[r²SCAN+DMFT at 600 K with a fixed double counting] hexagonal Ni2VGe (P63/mmc), double counting: fixed, bands: r2scan, kelvin: 600: minimum of the magnetic-ion character at the VBM and at the CBM (DMFT, 0 if gapless or if the gap is set by a wide band) = 0.00 %